Crystal & Space group & Case & Functional & Remark & Result \\
\hline
β-Sb2O3 & - & Eu atom occupying a Sb lattice site, in the growth limit that most favours this defect & r2SCAN with HSE06 band edges & further charges may be stable & E_f(q = 0, E_F = E_VBM) 1.33 eV; E_f(q = -1, E_F = E_VBM) 2.85 eV \\
C5H6O6U & P21/c & - & r2SCAN+rVV10 & - & electron affinity (EA) of a single layer 4.72 eV; overall nucleus-to-nucleus thickness of the 2D sheet 4.01 Å; interlayer distance in the bulk crystal 4.45 Å; shortest interlayer contact 2.28 Å \\
triclinic CuC2S2O6F6 & #2 & (111) slab, CS-terminated, with OF beneath, from the bulk band edges & r2SCAN+rVV10 & - & electron affinity (EA) 5.48 eV \\
m-ZrO2 & - & small electron polaron & r2SCAN meta-GGA & - & energy gain of the trapped state over the delocalized state 0.10 eV; level position below the CBM 0.67 eV; energy cost of the lattice distortion 0.57 eV \\
ZnIn2SeS3 & P2/m & - & r2SCAN+rVV10 & - & energy above hull (E_hull) 13 meV per atom; atomization energy per atom 3.50 eV/atom; ρ 4.70 g cm⁻³ \\
cubic quadruple perovskite Mn7SrO12 & - & - & r2SCAN meta-GGA & - & mean atomic volume 10.1 Å^3/atom \\
rhombohedral GaInZnO4 & #160 & Rh atom occupying a Zn lattice site & HSE06 hybrid DFT & further charges may be stable & full width at half maximum of the emission band at 300 K for electron capture at charge +2 0.71 eV \\
monoclinic ZnSr2SbP & #11 & C atom occupying a P lattice site & r2SCAN+rVV10 with HSE06 band edges & - & N_unpaired (q = 0) 1; N_unpaired (q = -1) 0.00 \\
rhombohedral Al2Pt7Ca3 & #166 & (0001) slab, terminated by a half layer of Pt, with Ca beneath & r2SCAN meta-GGA & - & surface energy γ 1.32 J/m2 \\
monoclinic ZrHfO4 & #4 & Al atom occupying a Zr lattice site, in the growth limit that most favours this defect & r2SCAN with HSE06 band edges & further charges may be stable & E_f(q = +1, E_F = E_VBM) 1.45 eV; E_f(q = 0, E_F = E_VBM) 2.70 eV; E_f(q = -1, E_F = E_VBM) 3.79 eV \\
zinc-blende InP & - & Be atom occupying an In lattice site complexed with a P-on-In antisite defect & HSE06 hybrid DFT & shallow levels aren't counted & highest stable charge state 1 e; most negative stable charge state -1 e \\
hexagonal WZnN2 & #194 & N vacancy, in equilibrium with the competing phases the host would decompose into & r2SCAN with HSE06 band edges & - & midgap formation energy 2.26 eV \\
rhombohedral AgYTeS & #166 & (0001) slab, S-terminated, with Y beneath & r2SCAN+rVV10 & - & surface energy γ 0.58 J/m2 \\
orthorhombic SnLa2O5 & #62 & (001) slab, O-terminated, with O and Sn beneath, from the bulk band edges & r2SCAN meta-GGA & - & IP 5.90 eV \\
orthorhombic SnCaSr & #62 & Sr self-interstitial & r2SCAN with HSE06 band edges & further charges may be stable & charge-state transition level (2+/+) referenced to the VBM 0.64 eV; charge-state transition level (2+/+) under the CBM 0.03 eV; charge-state transition level (+/0) referenced to the VBM 0.66 eV; donor ionization energy (+/0) 0.01 eV \\
Ba(AsF6)F & P-1 & F vacancy, site 2i at 0.29 0.58 0.6, in the growth that favours it most & r2SCAN with HSE06 band edges & further charges may be stable & midgap formation energy 0.15 eV \\
orthorhombic MnTi2Hf & #71 & (011) slab, terminated by a half layer of Hf, with Ti beneath & r2SCAN meta-GGA & - & surface energy γ 2.45 J/m2 \\
MnSb2O6 & P-31m & (10-12) surface, ending in O over Sb & r2SCAN+U & - & surface energy γ 1.06 J/m2 \\
monoclinic Sb2P4O13 & #15 & - & r2SCAN+rVV10 & - & formation energy -2.13 eV/atom \\
hexagonal Ba5Sb3 & #193 & (10-11) slab, terminated by a half layer of Ba, with Sb, Ba, BaSb, Ba, Sb, 2 Ba and Sb beneath & r2SCAN+rVV10 & - & change in distance of the outermost Ba atoms from the slab midplane on relaxation -0.50 Å \\
hexagonal Y(OH)3 & P63/m & F on O's site, in the growth that favours it most & r2SCAN with HSE06 band edges & - & E_f(q = +1, E_F = E_VBM) -2.00 eV; E_f(q = -1, E_F = E_VBM) 5.06 eV \\
Hg2P2O7·2H2O & P-1 & O vacancy, site 2i at 0.12 0.17 0.56 & DD-RSH-CAM & further charges may be stable & charge-state transition level (2+/0) referenced to the VBM 4.18 eV; charge-state transition level (2+/0) under the CBM 1.70 eV \\
alpha-GaAgO2 & - & Ag-on-Ga antisite defect & DD-RSH-CAM & - & charge-state transition level (+/0) referenced to the VBM 0.30 eV; donor ionization energy (+/0) 2.33 eV; acceptor ionization energy (0/−) 1.72 eV; charge-state transition level (0/−) under the CBM 0.91 eV \\
rhombohedral GaFeF6 & #148 & (10-14) slab, terminated by 2 F, with FeGaF2 beneath, from the bulk band edges & HSE06 hybrid DFT & - & electron affinity (EA) 7.18 eV \\